Formula; Symmetry; System; Method; Remark; Magnetic moment [μB/atom]
TaVW2S8; Pmm2; cell parameters taken from TaNbW2S8; PBE+D3(BJ); -; 0.12
Co3PdNi2; P3m1; -; r²SCAN; -; 1.21
ScHfCo2; Pm-3m; -; PBE; doubtful; 0.30
Bi2RuFeO6; R3; +1.6% [0001] uniaxial strain; r²SCAN; -; 0.60
Fe3IrPt3Ni; P2/m; -; PBEsol; -; 1.31
VSn4S9Se; P3m1; -; PBEsol; -; 0.07
Ni3Cu; R-3m; -; BLYP; -; 0.40
MgVB3O7; Cmme; -; r²SCAN; -; 0.00
copper cobaltite spinel; -; biaxially strained by -0.8% in the (001) plane; PBE; -; 0.14
Mn2SeTe; P2/m; -; vdW-DF-cx; -; 0.00
CaMn2As2; P-3m1; biaxially strained by -1% in the (0001) plane; rSCAN; -; 0.00
VSe2 (vanadium diselenide); -; 2D sheet; WC; -; 0.26